First-principles data

| compound | symmetry | case | functional | remark | result |
|---|---|---|---|---|---|
| Cs₂ThAu₂Se₄ | No. 12 | - | PBEsol | doubtful | harmonic average of the effective mass of holes over crystal directions 1.154 m0 |
| ordered Ba₀.₅Sr₀.₅O₂ | No. 65 | (100)-plane biaxial strain: +1%, cell clamped out of plane | LDA | - | ε_s 21.9 |